r2SCAN meta-GGA predicts that dicalcium stannate [Pbam] (remark: without LO-TO splitting) has a highest phonon wavenumber at q = 0 (without LO–TO splitting) of 624 cm⁻¹.